Simulation summary

(210) F12P4Pd surface (No. 217)
functional: r2SCAN+rVV10
γ_surf: 0.11 J/m2